At the DFT-r2SCAN level, Al3NiTi2 [No. 194] shows a states at the Fermi level per eV per atom of its element (Ti 3d) of 1.00, a states at the Fermi level per eV per atom of its element (Ni 3d) of 0.51 and a states at the Fermi level per eV per atom of its element (Al 3p) of 0.14.
According to DFT-r2SCAN, Hf5YN6 [No. 12] has a states at the Fermi level per eV per atom of its element (Y 4d) of 0.30, a states at the Fermi level per eV per atom of its element (Hf 5d) of 0.47 and a states at the Fermi level per eV per atom of its element (N 2p) of 0.092.
According to r2SCAN+rVV10, NiSr [No. 166] has a states at the Fermi level per eV per atom of its element (Sr 4d) of 0.39 and a states at the Fermi level per eV per atom of its element (Ni 3d) of 0.27.
At the DFT-r2SCAN level, CuPt2Pd [No. 166] shows a states at the Fermi level per eV per atom of its element (Pd 4d) of 1.27, a states at the Fermi level per eV per atom of its element (Pt 5d) of 0.99 and a states at the Fermi level per eV per atom of its element (Cu 3d) of 0.38.
According to DFT-r2SCAN, Bi2NiZr4 [No. 140] has a states at the Fermi level per eV per atom of its element (Zr 4d) of 1.18, a states at the Fermi level per eV per atom of its element (Ni 3d) of 0.58, a states at the Fermi level per eV per atom of its element (Bi 6s) of 0.009 and a states at the Fermi level per eV per atom of its element (Bi 6p) of 0.13.
According to DFT-r2SCAN, In3Ag3Ca [No. 59] has a states at the Fermi level per eV per atom of its element (Ca 3d) of 0.30, a states at the Fermi level per eV per atom of its element (Ag 4d) of 0.042, a states at the Fermi level per eV per atom of its element (In 5s) of 0.072 and a states at the Fermi level per eV per atom of its element (In 5p) of 0.36.
According to DFT-r2SCAN, Co3Y2 [No. 64] has a states at the Fermi level per eV per atom of its element (Y 4d) of 0.55 and a states at the Fermi level per eV per atom of its element (Co 3d) of 0.59.
At the DFT-r2SCAN level, Ga5Au2Ba [No. 71] shows a states at the Fermi level per eV per atom of its element (Ba 5d) of 0.27, a states at the Fermi level per eV per atom of its element (Au 5d) of 0.10, a states at the Fermi level per eV per atom of its element (Ga 4s) of 0.085 and a states at the Fermi level per eV per atom of its element (Ga 4p) of 0.27.
At the DFT-r2SCAN level, ZrNiSn [P63mc] shows a states at the Fermi level per eV per atom of its element (Zr 4d) of 0.26, a states at the Fermi level per eV per atom of its element (Ni 3d) of 0.17, a states at the Fermi level per eV per atom of its element (Sn 5s) of 0.001 and a states at the Fermi level per eV per atom of its element (Sn 5p) of 0.059.
According to DFT-r2SCAN, Nb3PdS6 [No. 182] has a states at the Fermi level per eV per atom of its element (Pd 4d) of 1.36, a states at the Fermi level per eV per atom of its element (Nb 4d) of 1.11 and a states at the Fermi level per eV per atom of its element (S 3p) of 0.33.
According to DFT-r2SCAN, IrBaNa [No. 166] has a states at the Fermi level per eV per atom of its element (Ba 5d) of 0.40 and a states at the Fermi level per eV per atom of its element (Ir 5d) of 0.86.
At the DFT-r2SCAN level, NiMgSb [No. 62] shows a states at the Fermi level per eV per atom of its element (Ni 3d) of 0.69, a states at the Fermi level per eV per atom of its element (Sb 5s) of 0.030 and a states at the Fermi level per eV per atom of its element (Sb 5p) of 0.50.